Computed values

V2CdBr6, Hf substituting for V in a sheet, 1 in 10
functional: r²SCAN
remark: doubtful
net spin magnetisation per cell: 25 Bohr magnetons
largest atomic spin magnetic moment: 2.712 Bohr magnetons

orthorhombic Ir2Si (Pnma), (001) surface, thickness t = 15.3 Å
functional: SevenNet-l3i5 (machine-learned potential)
E_surf: 2.0 J/m^2

hexagonal Ta3PbS6 (P6_3/mcm), neutral Pb-on-S antisite (Pb(S)), 40 atoms/cell
functional: r²SCAN
electronic density of states near the Fermi level (within about 0.4 eV): 0.307 states/eV per atom

rhombohedral NiCu (R-3m), neutral Cu vacancy (V(Cu)), 36 atoms/cell
functional: r²SCAN
average nearest-neighbor outward relaxation at the defect site: -0.027 Å
maximum displacement of a host atom from its unrelaxed position: 0.034 Å

rhombohedral BaTiO3 (R3m), Ca substituting for Ba, 1 in 9
functional: r2SCAN+D3(BJ)-ATM+SOC
remark: doubtful: it includes the strain energy of another functional's geometry
energy of substitution: 0.3 eV

tetragonal FeRh5Ga4 (P4/mmm), (110) surface, thickness t = 6.3 Å
functional: HSE
electronic density of states near the Fermi level (within about 0.2 eV): 0.296 states/eV per atom
spin polarization P close to the Fermi level: -24.07 %
largest atomic spin magnetic moment: 3.707 Bohr magnetons

tetragonal PdAu17In9 (I4mm)
functional: r2SCAN+SOC
electronic density of states near the Fermi level (within about 0.4 eV): 0.320 states/eV per atom

rhombohedral FeNi6 (R-3), (10-11) surface, thickness t = 8.2 Å
functional: HLE17
net spin moment: 0.9 Bohr magnetons per atom